Crystal & System & Functional & Remark & Binding energy before reaction (negative if bound) [eV] & ΔE$_{rxn}$ from the separated reactants to the product [eV] \\
\hline
otherwise H-covered Si(001)-2×1 & reaction SiHCl3(g) → SiCl3* + H* (dissociative adsorption) at the two atoms of one dimer (bare Si and bare Si), 2.36 nm² cell & RPBE//r²SCAN+rVV10 & not checked against measurements & 0.15 & -1.58 \\